Simulation summary

r2SCAN+rVV10 gives polar orthorhombic (Pca21) ZrO2 with Ge on 6.25% of the cation sites (stress-free, one quasi-random Zr30Ge2O64 cell, uniform polarization reversal through the tetragonal structure) a volume per cation site (at the transition state) of 33.97 Å³ and a calculated band gap (at the transition state) of 4.44 eV.
ωB97X-D3(BJ) predicts that the gas-phase reaction Si(CH3)3(N(CH3)2) + HOSiH2OSiH2OH → Si(CH3)3(OSiH2OSiH2OH) + HN(CH3)2 (second reactant: a molecular model of a pair of neighbouring silanols; surface modeled: silica) has a Si-O distance (new bond in the first product) of 1.66 Å, a Si-O Mayer bond order (new bond in the first product) of 1.02, a Hirshfeld charge on the Si at the reaction site in the first product of 0.45 e, a H-N distance (new bond in the second product) of 1.01 Å and a H-N Mayer bond order (new bond in the second product) of 0.98.